Within ωB97X-D3(BJ), the pre-reactive complex for gas-phase ligand exchange between TiH3Br and SiH4 to form TiH4 and SiH3Br (singlet) is found to have a scissile Ti–Br bond distance of 2.35 angstrom, a Mayer bond order of the Ti–Br bond broken in the reaction of 1.05, a scissile Si–H bond distance of 1.55 angstrom, a Mayer bond order of the Si–H bond broken in the reaction of 0.70, a d(Ti–H) for the bond formed by the reaction of 1.99 angstrom and a Ti–H Mayer BO (bond made in the reaction) of 0.25.